## Ag(100) surface carrying 0.8 adsorbed oxygen atoms per nm², with no termination before adsorption, in-plane supercell area: 1.33 nm2
r²SCAN+rVV10 results
remark: from a provisional projection
mean ICOHP of the intact back bonds to Ag before the modification (surface Ag bonded to 1 O of the added atoms): -0.65 eV
mean ICOHP of the intact back bonds to Ag after the modification (surface Ag bonded to 1 O of the added atoms): -0.58 eV